Computed values

When HF in the presence of O=C(O)C(F)(F)C(F)(F)F at 20000 Pa and 235 °C is calculated with B3LYP-D3(BJ) (remark: the pressure is the additive's, beside 1,000 Pa of HF), the E_saddle (helper, nitride) is -0.48 eV and the energy of the additive-mediated transition state on the oxide surface is 0.25 eV. When HF with trifluoroacetic acid, 140 °C, 10000 Pa is calculated with B3LYP-D3(BJ) (remark: the pressure is the additive's, beside 1,000 Pa of HF), the E_saddle (helper, nitride) is -0.45 eV and the energy of the additive-mediated transition state on the oxide surface is 0.26 eV.